First-principles data

Calculations on Zn4TeSe3 [R3m] with GW (G0W0@r2SCAN) yield a theoretical least direct gap of 1.82 eV, a quasiparticle weight at valence top of 0.79, a quasiparticle weight at conduction bottom of 0.81, a theoretical band gap with spin-orbit coupling of 1.55 eV and a theoretical least direct gap with spin-orbit coupling of 1.55 eV.
With r2SCAN+rVV10, we obtain for C₁₆H₁₈O₃ [P2₁] an electron density of states mass of 4.1 m_e, an effective density of conduction states at 300 K of 2.1e+20 per cm³, a distance to the next conduction band of 0.01 eV, a hole mass of 6.4 m_e, a hole density of states mass of 9.7 m_e and an effective density of valence states at 300 K of 7.6e+20 per cm³.
With DFT (r2SCAN), we obtain for AgCu₃Pd₄ [P4/mmm] a unscreened plasma energy of free electrons of 5.64 eV, a least unscreened plasma energy over polarisations of 5.31 eV, a plasmonic quality −ε1/ε2 at 633 nm of 0.42, a sunlight absorbed by an opaque piece of 37 %, a daylight through a 10 nm film of 27 % and a width of hyperbolic range of 0.00 eV.
With DFT (r2SCAN), we obtain for C₂PV₄ [Cmcm] a unscreened plasma energy of free electrons of 2.88 eV, a least unscreened plasma energy over polarisations of 2.56 eV, a lowest plasmon of 22.72 eV, a plasmonic quality −ε1/ε2 at 633 nm of 0.14, a sunlight absorbed by an opaque piece of 40 % and a daylight through a 10 nm film of 23 %.
With r2SCAN+rVV10, we obtain for Br₂Cl₄HfK₂ [C2/m] a bulk modulus of 16 GPa.
With r2SCAN+rVV10, we obtain for K2FeGeTe4 [I-42m] an energy of formation of -0.58 eV per atom.
With r2SCAN+U, we obtain for Tl2Mn2O7 [Fd-3m] an electron density of states mass of 0.14 m_e, an effective density of conduction states at 300 K of 1.3e+18 per cm³, a distance to the next conduction band of its spin of 2.33 eV, a distance to the conduction bottom of the other spin of 1.19 eV, a hole mass of 3.6 m_e and a hole density of states mass of 4.5 m_e.
With r2SCAN+rVV10, we obtain for As₂HgS₄ [C2/m] a mean Bader charge (Hg) of 0.57 e, a mean Bader charge (As) of 0.92 e and a mean Bader charge (S) of -0.60 e.